r²SCAN ΔSCF on r²SCAN+rVV10 geometries predicts that a Zr atom (bonded to 4 Cl, and to 2 F of the surface) of intact adsorbed ZrCl4 on Si(100)-(2×1) with two F atoms per dimer, one at each end (coverage 0.85 per nm²) (remark: not checked against measurements; at best metastable, as a reacted form is lower; less sure for a transition metal in a compound) has an initial-state part of the Zr 3d5/2 shift (relative to Zr bonded to 4 Cl in gaseous ZrCl4) of 0.44 eV.